DFT-PBEsol gives ordered SrHf0.5Ti0.5O3 (No. 25) a volume of 13 Å³ per atom.